Computed values

[HSE06 with spin-orbit coupling where it matters, at 300 K] CuAu-ordered Ga0.5Al0.5As (space group P-4m2, no. 115): n-type DOS effective mass md* at the HSE06 level = 0.29 mₑ
[HSE06 with spin-orbit coupling where it matters, at 300 K] CsAgTe (space group C2/m), carriers: both: n-type DOS effective mass md* at the HSE06 level = 0.24 mₑ, density of states effective mass of holes calculated with the HSE06 hybrid functional = 2.02 mₑ
[HSE06 with spin-orbit coupling where it matters, at 300 K] TiSn5O12 (space group Pc, no. 7), carriers: electrons: n-type DOS effective mass md* at the HSE06 level = 0.48 mₑ
[HSE06 with spin-orbit coupling where it matters, at 300 K] TiSnS3 (space group Pnma, no. 62), carriers: electrons: n-type DOS effective mass md* at the HSE06 level = 2.99 mₑ
[HSE06 with spin-orbit coupling where it matters, at 300 K] InAs7Se12 (space group Pmc21, no. 26), carriers: electrons: n-type DOS effective mass md* at the HSE06 level = 1.13 mₑ
[HSE06 with spin-orbit coupling where it matters, at 300 K] HgGeS (space group Pmn21, no. 31), carriers: electrons: n-type DOS effective mass md* at the HSE06 level = 0.05 mₑ
[HSE06 with spin-orbit coupling where it matters, at 300 K] Ru2ZrGe (space group Fm-3m, no. 225): n-type DOS effective mass md* at the HSE06 level = 4.29 mₑ
[HSE06 with spin-orbit coupling where it matters, at 300 K] SiTeSe (space group P21/c, no. 14), carriers: electrons: n-type DOS effective mass md* at the HSE06 level = 1.73 mₑ
[HSE06 with spin-orbit coupling where it matters, at 300 K] Ga7AsN8 (space group Cm), carriers: electrons: n-type DOS effective mass md* at the HSE06 level = 1.10 mₑ
[HSE06 with spin-orbit coupling where it matters, at 300 K] Sr4Sb2Se (space group Cc, no. 9), carriers: both: n-type DOS effective mass md* at the HSE06 level = 0.32 mₑ, density of states effective mass of holes calculated with the HSE06 hybrid functional = 0.41 mₑ
[HSE06 with spin-orbit coupling where it matters, at 300 K] NaLu6Sn2N9 (space group P-31m, no. 162), carriers: electrons: n-type DOS effective mass md* at the HSE06 level = 0.96 mₑ
[HSE06 with spin-orbit coupling where it matters, at 300 K] ordered Rb0.5Na0.5NbSe2 (space group P63/mmc, no. 194), carriers: electrons: n-type DOS effective mass md* at the HSE06 level = 4.06 mₑ